Computed values

* Be4RbP3 (C2/m): optB88-vdW calculated band gap 0.7 eV